r²SCAN-L predicts that substitutional In on the Mo site in MoO4W [No. 12] (substitution level 1/6) has a density of states N(E) averaged over approximately E_F ± 0.4 eV of 0.352 states/eV per atom.
HSE predicts that Ti3Pt3Ge2Si [P-62m] (remark: doubtful: the average over energy may be far from the value at the Fermi level itself, and can even change the other way) has a density of states N(E) averaged over approximately E_F ± 0.4 eV of 0.398 states/eV per atom.
When CuO2Sc (phase not stated) is measured, the band gap is 3.5 eV. DD-r²SCANH gives 2H-CuO2Sc [No. 194] a calculated maximum gap around the Fermi energy of 4.019 eV and a calculated energy gap between occupied and unoccupied states of 4.019 eV.
r²SCAN gives NpPt(010) surface [No. 63] (10.3 Å slab) (remark: doubtful: the cells may be in different spin or electronic states, so their differences needn't come from the stated change) a WF of 3.03 eV.
HSE03 predicts that Cs5CuSb2(11-20) surface [No. 166] (12.7 Å slab) has an ionisation energy of 2.08 eV.
GGA-PBEsol predicts that As2CaNi2Y [No. 164] has a bulk modulus K of 97 GPa.
GGA-PBEsol gives BiSc6Se3 [No. 11] a mean atomic volume of 21.9 Å³/atom.
MACE-MPA-0 (machine-learned potential) gives substitutional Nb on the Ta site in Co2CuTa [No. 225] (substitution level 1/8) an energy of substitution of 0.16 eV.
r²SCAN predicts that Sn7GeSi6C2 [Pm] has a ΔE_f of 0.38 eV/atom.
HSE gives CuIn4(001) surface [No. 125] (5.8 Å slab) (remark: doubtful: it includes the strain energy of another functional's geometry) a surface energy per unit area of 0.41 J/m².
PET-OMat-S+D3(BJ) (machine-learned potential) gives the (010) surface of Cd2P3I [C2/c] (9.3 Å film) a surface energy per unit area of 0.88 J/m².
MACE-MPA-0 (machine-learned potential) predicts that Co2Ge3 [No. 15] has a lowest zone-center optical phonon frequency (negative if imaginary) of 57.72 cm^-1.
r²SCAN-L predicts that PdPt3Sn8 [No. 221] (remark: doubtful) has a density of states N(E) averaged over approximately E_F ± 0.4 eV of 0.423 states/eV per atom.
HSE predicts that Zn substituting for Cu in Cu2MnZrS4 [Fmm2] (1 in 8) has a calculated maximum gap around the Fermi energy of 2.143 eV and a calculated energy gap between occupied and unoccupied states of 0.000 eV.
HSE gives substitutional As on the S site (site 3 of 3) in Pb4S3Se [No. 65] (substitution level 1/12) an energy of substitution of 1.84 eV.
r²SCAN predicts that Pd5PtYb2 [No. 139] has a S-wave velocity of the polycrystalline material of 1.927 km/s and a Debye temperature from elastic constants of 251.0 K.
DFT-LDA gives CuPS(010) surface [No. 62] (7.1 Å slab) an ionisation energy of 5.39 eV.
r²SCAN gives Nb substituting for V in D022 VPd3 [I4/mmm] (1 in 8) an energy of substitution of -0.82 eV.
HSE gives a neutral La vacancy (10-fold site) in BiGe5La8 [No. 82] (28-atom cell, chemical potentials of the pure elements) (remark: doubtful: it includes the strain energy of another functional's geometry) a defect formation enthalpy ΔH_f of 2.76 eV.
vdW-DF-cx predicts that Te substituting for S (6-fold site) in ikunolite (Bi4S3) [R-3m] (1 in 12) has a density of states N(E) averaged over approximately E_F ± 0.4 eV of 0.205 states/eV per atom.
DFT-LDA gives Pt2Se4Te2Zr [No. 8] a density of states N(E) averaged over approximately E_F ± 0.2 eV of 0.224 states/eV per atom.
GAM gives Ni3Rh(100) surface [No. 59] (8.2 Å slab) a calculated VBM–CBM gap of 0.00 eV.
PET-OMat-S (machine-learned potential) gives Ag2CdGeSTe3 [No. 1] a G_VRH of 13.03 GPa, a VRH Young's modulus of 35.21 GPa, a highest Γ-point phonon frequency of the simulation cell of 300.6 cm^-1, an Ag2CdGeTe4–Ag2CdGeS4 mixing energy (I-4 endmembers as reference) of 15.22 meV per atom, a ν_VRH of 0.351 and a v_L (polycrystal) of 3.202 km/s.
GGA-PBEsol gives the (110) surface of ScFeAl2 [P4/mmm] (8.3 Å film) a density of states N(E) averaged over approximately E_F ± 0.2 eV of 1.103 states/eV per atom, a spin polarization P close to the Fermi level of -8.44 % and a largest on-site spin moment of 1.783 μ_B.